DFT results

hexagonal Ti<sub>2</sub>AlC (P6<sub>3</sub>/mmc, No. 194), He at a vacancy trap on the Al sublattice, He at a site neighboring 3 Ti / r2SCAN+rVV10 on rescaled r2SCAN geometries (remark: not checked against measurements) / ZPE-uncorrected E<sub>bind</sub>(He_i–vacancy) with attraction taken as positive: 1.84 eV / vacancy trap binding energy for the helium interstitial (attraction positive, r2SCAN ZPVE included): 1.85 eV
cubic RuSi (Pm-3m, No. 221), He at a vacancy trap on the Ru sublattice, He with 8 Si and 6 Ru neighbors / RPBE on rescaled r2SCAN geometries (remark: not checked against measurements) / ZPE-uncorrected E<sub>bind</sub>(He_i–vacancy) with attraction taken as positive: 4.24 eV / vacancy trap binding energy for the helium interstitial (attraction positive, r2SCAN ZPVE included): 4.25 eV